Computed values

When the (001) surface plane of orthorhombic CrCa₃N₃ (space group Cmcm) (10.0-Å-thick slab) is calculated with r2SCAN+rVV10, the theoretical minimum vertical band gap is 0.448 eV.

We ran HISS on the (110) surface plane of cubic BaKSb (space group F4̄3m) (14.4-Å-thick slab) and found that its theoretical minimum vertical band gap is 1.536 eV.

When CoPTe (space group P213) is calculated with r2SCAN+rVV10, the theoretical minimum vertical band gap is 0.905 eV.

We ran HSE06 on the (100) surface plane of monoclinic ordered TlBr₀.₈I₀.₂ (space group C2/m) (20.3-Å-thick slab) and found that its theoretical minimum vertical band gap is 3.030 eV.

We ran HSE06 on the (101) surface plane of tetragonal Ag₂BeI₄ (space group I4̄2m) (5.6-Å-thick slab) and found that its theoretical minimum vertical band gap is 3.984 eV.

When trigonal RhKSe₂ (space group P3̄m1) is calculated with evGW0@r2SCAN, the theoretical minimum vertical band gap is 1.776 eV.

When the (101̄1) surface plane of rhombohedral SnLiAs (space group R3̄m) (10.8-Å-thick slab) is calculated with HSE06, the theoretical minimum vertical band gap is 1.000 eV.

We ran GGA-PBEsol on the (001) surface plane of tetragonal LaSbO₄ (space group I4₁/a) (8.7-Å-thick slab) and found that its theoretical minimum vertical band gap is 2.760 eV.

We ran r2SCAN+rVV10 on rhombohedral AcCsS₂ (space group R3m) and found that its theoretical minimum vertical band gap is 3.205 eV.

When trigonal ordered InTe₀.₅Se₀.₅ (space group P3̄m1) is calculated with LDA (remark: doubtful: the gap is so narrow that the bands may be crossed or inverted), the theoretical minimum vertical band gap is 0.089 eV.

When SbSeCl (space group P21/m) is calculated with HSE06+D3(BJ), the theoretical minimum vertical band gap is 1.659 eV and the direction-averaged hole mass mh (harmonic mean) is 0.827 m₀.

When the (010) surface of Na3Sr2CaSb2Bi (space group Amm2) (7.0 Å film) is calculated with HISS, the theoretical minimum vertical band gap is 0.759 eV.

When the (100) surface plane of avogadrite (KBF₄) (13.0-Å-thick slab) is calculated with HSE06, the theoretical minimum vertical band gap is 9.161 eV.

We ran LDA on trigonal SnGeSiO₆ (space group P312) and found that its theoretical minimum vertical band gap is 2.457 eV.

When the (100) surface plane of orthorhombic GaB₂As₂Sb (space group Imm2) (7.1-Å-thick slab) is calculated with r²SCAN, the theoretical minimum vertical band gap is 0.393 eV.

We ran HSE06+D3(BJ) on a two-dimensional structure of orthorhombic BiSbSe₃ (space group Pmn2₁) (number of layers: 3) and found that its theoretical minimum vertical band gap is 1.519 eV and its direction-averaged hole mass mh (harmonic mean) is 0.646 m₀.

When the (010) surface plane of monoclinic Sr₅N₂S₂ (space group C2/m) (4.9-Å-thick slab) is calculated with LDA, the theoretical minimum vertical band gap is 1.229 eV.

We ran HSE03 on tetragonal ZnMg₂N₂ (space group I4/mmm) and found that its theoretical minimum vertical band gap is 1.244 eV.

We ran TASK on the (001) surface plane of monoclinic ordered Sn₀.₅Ge₀.₂₅Si₀.₂₅ (space group P2₁/m) (7.0 Å film with H-terminated surfaces) and found that its theoretical minimum vertical band gap is 1.260 eV.

When the (112̄0) surface plane of rhombohedral ordered In₀.₂₅Al₀.₇₅As₀.₅Sb₀.₅ (space group R3m) (10.6-Å-thick slab) is calculated with r²SCAN, the theoretical minimum vertical band gap is 1.347 eV.

We ran r²SCAN on the (100) surface plane of tetragonal Y₅SbBi₄ (space group I4/m) (9.8-Å-thick slab) (remark: doubtful: the gap is so narrow that the bands may be crossed or inverted) and found that its theoretical minimum vertical band gap is 0.474 eV.

When the (001) surface plane of orthorhombic ordered Sc₀.₈Ga₀.₂N (space group Immm) (7.8-Å-thick slab) is calculated with HSE06, the theoretical minimum vertical band gap is 1.333 eV.

We ran GW (G0W0 from r2SCAN) on the (110) surface plane of rocksalt LiI (10.5-Å-thick slab) and found that its theoretical minimum vertical band gap is 6.165 eV. As measured, bulk LiI (rock salt, Fm-3m) has a band gap of 6.1 eV (mostly low-temperature values).

We ran HISS on the (100) surface plane of orthorhombic YLaO₃ (space group Pnma) (9.1-Å-thick slab) and found that its theoretical minimum vertical band gap is 4.937 eV.